Calculated properties

Formula, Space group, System, Theory, Remark, Result
PbBi, C2/m, -1% uniaxial strain along [100], GGA-PBEsol, -, density of states within about 0.2 eV of the Fermi level 0.547 states/eV per atom
SnGeSi4N8, Pm, -1.5% biaxial strain in the (001) plane, GGA-PBE, -, lattice constant a 7.827 Å; lattice constant b 2.994 Å; lattice constant c 8.037 Å; density 4.211 g/cm³; mean distance to the nearest neighbour 1.773 Å; shortest distance from Si to its first shell of neighbours 1.732 Å
orthorhombic iron tantalum oxide (FeTaO4), "F222, no. 22", -, PET-OMat-S (machine-learned potential), -, volume 12.8 Å³ per atom
monoclinic gallium aluminum oxide (Ga3AlO6), "Cm, no. 8", -0.5% (100) biaxial strain, GGA-PBE, doubtful, hole mass (harmonic mean over directions) 3.464 m_e
CSi3, P3m1, +1% uniaxial strain along [0001], GGA-PBE, -, lowest optical phonon at the zone centre (negative if imaginary) 139.8 cm⁻¹
orthorhombic Sn4SSe3, "Pmmm, no. 47", -, GGA-PBEsol, -, shear modulus (Hill average) 31.85 GPa; Young's modulus (Hill average) 80.48 GPa
molybdenum telluride (MoTe2), -, "2D slab, ε_xx = +4.8%, other strain components zero, x ∥ shortest lattice vector", Stillinger-Weber (force field), -, lowest optical phonon at the zone centre (negative if imaginary) 116.6 cm⁻¹
HfNbCrN3, P3m1, -1% uniaxial strain along [0001], GGA-PBEsol, -, "density of states within about 0.2 eV of the Fermi level 0.362 states/eV per atom; spin polarisation near the Fermi level -6.71 %; largest spin moment on one atom 1.855 μB; energy relative to the unstrained cell 1.053 meV/atom; uniaxial stress, positive in tension -2.942 GPa"